DFT results

Q: What does transition-state theory with Eckart tunneling on r2SCAN-D4//ωB97X-D3(BJ) give for the gas-phase protolysis SiH(N(CH3)2)3 + N2H4 → Si(N(CH3)2)3(NHNH2) + H2 (remark: the same calculation in ωB97M-V missed its lab check on rates)?
A: The log10 of the rate constant in cm³ molecule⁻¹ s⁻¹ (100 °C, high-pressure limit) is -33.6, the log10 of the rate constant in cm³ molecule⁻¹ s⁻¹ (200 °C, high-pressure limit) is -29.8, the log10 of the rate constant in cm³ molecule⁻¹ s⁻¹ (300 °C, high-pressure limit) is -27.3 and the log10 of the rate constant in cm³ molecule⁻¹ s⁻¹ (400 °C, high-pressure limit) is -25.4.

Q: What does rev-vdW-DF2 give for the surface step SiClN(CH3)2* → N(CH3)2* + SiCl* on molybdenum/silicon-terminated tetragonal MoSi2(110) (remark: this method missed its lab check)?
A: The activation barrier from the adsorbed reactant is 0.86 eV.

Q: What does ωB97M-V/SMD//B3LYP-D4 give for TS1 for hydrolysis of the Si-N bond by water in the silicon nitride cluster SiF3-NHSiF3, aqueous (3 further explicit waters, in pure water, associative path; at this point: Si-O forms)?
A: The Si-N Wiberg bond order (bond to the leaving group) is 0.78, the intrinsic atomic orbital charge on the central Si is 2.07 e, the intrinsic atomic orbital charge on the leaving N is -1.23 e and the Si-O Wiberg bond order (forming bond) is 0.11.

Q: What does TASK give for a Ga vacancy near the interface of SiO2 on GaN(1-100) (0.6 Å into the GaN from interface 2, at a site bonded to 3 N + 1 O) (remark: one site in one model; shallow levels aren't counted; includes a wider rearrangement of the stack; the carrier is trapped on other atoms nearby)?
A: The stable charge with the Fermi level at the VBM of GaN is 3 e and the stable charge with the Fermi level at the CBM of GaN is -3 e.